DFT results

When HPO2F2 (space group Cmc21, orthorhombic) is calculated with rev-vdW-DF2, the net magnetic moment is 0.0 μB per atom.
We ran r2SCAN meta-GGA on LiFeF4 (space group P21/c) and found that its largest atomic moment is 3.95 μB, its magnetisation is 0.00 T and its lead of parallel spins over the best other order is -82 meV per magnetic atom.
When Al3SbSe4 (space group C2/m) is calculated with r2SCAN+rVV10, the formation energy is -0.8 eV per atom.
When Ba2HfTcO6 (space group P4/mmm) is calculated with r2SCAN meta-GGA, the net magnetic moment is 0.0 μB per atom.
When Os2SiB (space group Pnma, orthorhombic) is calculated with r2SCAN meta-GGA, the net magnetic moment is 0.0 μB per atom.
When KAgFeTe2 (space group Cmme, orthorhombic) is calculated with r2SCAN meta-GGA, the net magnetic moment is 0.0 μB per atom.
When orthorhombic Ca2Si is calculated with r2SCAN+rVV10, the volume is 27 Å³ per atom.
When NbFeAs (space group P-62m, hexagonal) is calculated with DFT (PBE), the shear modulus is 79 GPa and the Young's modulus is 208 GPa.